[rev-vdW-DF2] BiSb (R3m, No. 160): average volume per atom = 34 A^3/atom
[DFT-r2SCAN] InMn2Ti3 (P3m1, No. 156): maximum local magnetic moment = 3.44 Bohr magnetons, saturation magnetisation μ_0M_s = 0.11 T, unsigned degree of spin polarisation at E_F = 76 %